Formula  System  Functional  Remark  log10(equilibrium coverage) of the molecularly adsorbed species at 250 °C, as a fraction of sites and with reactions neglected
non-crystalline SiO2 with 4.1 surface OH groups per square nanometer  HfCl4 adsorbed on a full inhibitor layer of 1,2,4-triazole (bound by triazole + OH* → C2H2N3* + H2O; 3.4 per nm²), less one molecule per cell,, 10 Pa gas pressure, 1.45 nm² cell  transition-state theory on HSE06-D3(BJ)//r²SCAN+rVV10  not checked against measurements; one patch of a glass that a learned potential made; the slab has a lower form; with estimated vibrations  0.0